Computed values

## dissociation of adsorbed SiBr2I2 into adsorbed SiBr2I and I on Mo/Si-terminated tetragonal MoSi2(110)
harmonic transition-state theory on rev-vdW-DF2 results
remark: this method missed its lab check on barriers; the barrier may be too low, as DFT didn't follow the whole path
log10 of the forward rate constant in s⁻¹ at 200 °C: 9.2
log10 of the forward rate constant in s⁻¹ at 300 °C: 9.8
log10 of the forward rate constant in s⁻¹ at 400 °C: 10.2
log10(k_rev/s⁻¹) at 300 °C, per site at unit coverages: 3.4
log10 of the probability of reaction per surface impingement from the gas at 300 °C: 0.0

## the reaction Si3H8* + Cl* → SiH3SiH2SiH2* + HCl* on Si-terminated NbSi2(10-12) precovered with 9.1 Cl per nm², 1.53 nm² cell
harmonic transition-state theory on rev-vdW-DF2 results
remark: this method missed its lab check on clean surfaces' barriers; the surface itself rearranges; an adsorbed state may be short-lived; it may split as it lands; the layer rearranges into a higher form than its reference, and a lower one may exist; the layer has a lower arrangement that the search missed; the barrier may be too high, as the path starts above the reactants' lowest state; the search may have missed a lower arrangement of the layer; may include a further rebuilding of the surface
200 °C forward rate constant per site at unit coverages, log10(k/s⁻¹): -12.8
300 °C forward rate constant per site at unit coverages, log10(k/s⁻¹): -8.5
400 °C forward rate constant per site at unit coverages, log10(k/s⁻¹): -5.6

## the reaction Si3H8* → SiH3SiHSiH3* + H* on Si-terminated CoSi2(111) precovered with 4.0 (Cp) per nm², 1.49 nm² cell
harmonic transition-state theory on RPBE//rev-vdW-DF2 results
remark: the layer has a lower arrangement that the search missed; the barrier may be too high, as the path starts above the reactants' lowest state; the reactant is unbound in this method, so this means little
log10 of the forward rate constant in s⁻¹ at 200 °C: -10.2
log10 of the forward rate constant in s⁻¹ at 300 °C: -6.5
log10 of the forward rate constant in s⁻¹ at 400 °C: -3.8

## elementary step HCOOH* → HCOO* + H* on (CH3)3CN-covered Mo(110) with 1.7 preadsorbed (CH3)3CN per nm², A = 1.75 nm²
harmonic transition-state theory on optB88-vdW//rev-vdW-DF2 results
remark: the same calculation in rev-vdW-DF2 missed its lab check on clean surfaces' barriers; further bonds break past the saddle
log10 of the forward rate constant in s⁻¹ at 200 °C: 9.5
log10 of the forward rate constant in s⁻¹ at 300 °C: 10.2
log10 of the forward rate constant in s⁻¹ at 400 °C: 10.6
log10(k_rev/s⁻¹) at 300 °C, per site at unit coverages: -1.6

## reaction Ir(EtCp)* → Ir(cyclo[C(CH2CH2)CHCHCHCH])* + H* on Ir(100)
harmonic transition-state theory on rev-vdW-DF2 results
remark: this method missed its lab check on barriers
log10 of the forward rate constant in s⁻¹ at 200 °C: 6.9
log10 of the forward rate constant in s⁻¹ at 300 °C: 7.8
log10 of the forward rate constant in s⁻¹ at 400 °C: 8.4

## the reaction Co(iPr-amd)2* → Co(CH3CH(CH2)NC(CH3)NCH(CH3)CH3)(iPr-amd)* + H* on Co/Si-terminated CoSi(100) precovered with 5.1 Cl per nm², 1.56 nm² cell, iPr-amd: N,N'-diisopropylacetamidinate
harmonic transition-state theory on optB88-vdW//rev-vdW-DF2 results
remark: the same calculation in rev-vdW-DF2 missed its lab check on clean surfaces' barriers; includes a transfer of charge that depends on the cell, and is probably overstated; the surface itself rearranges; the layer rearranges into a higher form than its reference, and a lower one may exist; may be too fast, as any rise to the separated fragments isn't counted
log10 of the forward rate constant in s⁻¹ at 200 °C: -7.5
log10 of the forward rate constant in s⁻¹ at 300 °C: -4.9
log10 of the forward rate constant in s⁻¹ at 400 °C: -3.1

## bond scission of adsorbed Al(CH3)2F that gives Al(CH3)2* and F* on platinum (111)
harmonic transition-state theory on rev-vdW-DF2 results
remark: this method missed its lab check on barriers; a bond is so stretched that an adsorbate may be little more than its pieces; the barrier may be far too high, as the path may not begin at the reactant's lowest pose; a reactant or product has no intact minimum
log10 of the forward rate constant in s⁻¹ at 200 °C: -4.3
log10 of the forward rate constant in s⁻¹ at 300 °C: -1.3
log10 of the forward rate constant in s⁻¹ at 400 °C: 0.8

## reaction Me-amd* → CH3CNCH3* + CH3N* on Al/Cu-terminated η2-CuAl(001) (axes b < c < a), Me-amd: N,N'-dimethylacetamidinate
harmonic transition-state theory on r²SCAN+rVV10//rev-vdW-DF2 results
remark: the same calculation in rev-vdW-DF2 missed its lab check on barriers; a much lower path may exist
log10 of the forward rate constant in s⁻¹ at 200 °C: -1.9
log10 of the forward rate constant in s⁻¹ at 300 °C: 0.6
log10 of the forward rate constant in s⁻¹ at 400 °C: 2.4
log10(k_rev/s⁻¹) at 300 °C, per site at unit coverages: 5.1

## elementary step Co(CH2CHCH2)(CO)3* + O* → Co(CH2CHCH2)(CO)2* + CO2* on Co(0001)
harmonic transition-state theory on RPBE//rev-vdW-DF2 results
remark: a ligand is bound by another atom than usual; the saddle is only one stage's, and another may be higher; DFT didn't follow the whole path
200 °C forward rate constant per site at unit coverages, log10(k/s⁻¹): -2.7
300 °C forward rate constant per site at unit coverages, log10(k/s⁻¹): 0.0
400 °C forward rate constant per site at unit coverages, log10(k/s⁻¹): 1.8

## reaction SiH3Cl* → SiH3* + Cl* on Si-terminated C54-TiSi2(111) precovered with 3.9 (Cp) per nm², A = 1.82 nm²
harmonic transition-state theory on rev-vdW-DF2 results
remark: this method missed its lab check on clean surfaces' barriers; the layer has a lower arrangement that the search missed; the surface itself rearranges; DFT didn't follow the whole path
log10 of the forward rate constant in s⁻¹ at 200 °C: -0.4
log10 of the forward rate constant in s⁻¹ at 300 °C: 1.6
log10 of the forward rate constant in s⁻¹ at 400 °C: 3.0
log10(reaction probability per collision from the gas) at 300 °C, site blocking by the layer ignored: -10.7

## reaction Hf(CH3)(NH3)Cp2* → Hf(CH3)Cp2* + NH3* on Hf/N-terminated HfN(100)
harmonic transition-state theory on rev-vdW-DF2 results
remark: this method missed its lab check on barriers
log10 of the forward rate constant in s⁻¹ at 200 °C: 8.4
log10 of the forward rate constant in s⁻¹ at 300 °C: 9.3
log10 of the forward rate constant in s⁻¹ at 400 °C: 10.0
log10(k_rev/s⁻¹) at 300 °C, per site at unit coverages: -1.9

## reaction CCC* → C2* + C* on Al-terminated D023-ZrAl3(110)
harmonic transition-state theory on RPBE//rev-vdW-DF2 results
remark: the surface itself rearranges
log10 of the forward rate constant in s⁻¹ at 200 °C: -10.4
log10 of the forward rate constant in s⁻¹ at 300 °C: -6.2
log10 of the forward rate constant in s⁻¹ at 400 °C: -3.3
log10(k_rev/s⁻¹) at 300 °C, per site at unit coverages: 5.9